DD-PBE0 on HSE06 geometries gives a nearest-neighbor Sc_Ga–N_i pair in GaN (charge +2, spin 1/2, about Cs symmetry, nucleus: Ga with 4 N at 1.92 to 1.97 Å, 4.68 Å from the atom with the most spin, mean of 2 alike) (remark: the sign means little, as η is near 1) a nuclear quadrupole coupling constant (NQCC) of gallium-69 of -10.0 MHz.